The (11-20) surface of MgSc₂MnO₆ [R-3, no. 148] (7.9 Å thick layer) was studied in HSEsol, where its ionization potential (IP) equals 6.96 eV. Within r2SCAN+D3(BJ), a 2D slab of kaolinite (H₄Al₂Si₂O₉) (2 ML) (remark: doubtful) is found to have an ionization potential (IP) of 8.63 eV.